Calculated properties

In4Al2P5As (space group Pm) was studied in PET-OMAD-S (machine-learned potential) (remark: without LO-TO splitting), where its highest zone-center phonon frequency equals 415 cm-1.